First-principles data

Q: What does r²SCAN-D4//ωB97X-D3(BJ) give for the gas-phase dissociative ionization e⁻ + SeH(OMe) → SeH⁺ + OCH3 + 2 e⁻ (remark: not checked against measurements)?
A: The thermodynamic threshold (T = 0 K) is 11.77 eV.

Q: What does r²SCAN+rVV10 give for the tetragonal (P42/nmc) phase of HfO₂ doped with Gd on 6.25% of cation sites, with 1.56% of the O sites vacant for charge compensation (ε_xx = ε_yy = +1% referred to the polar phase's (111) plane, this phase's own lowest-energy orientation, one SQS realization, Hf₃₀Gd₂O₆₃) (remark: not checked against measurements; the tetragonal cell is distorted, and is tetragonal only on average)?
A: The one third of the trace of the optical dielectric tensor is 4.68.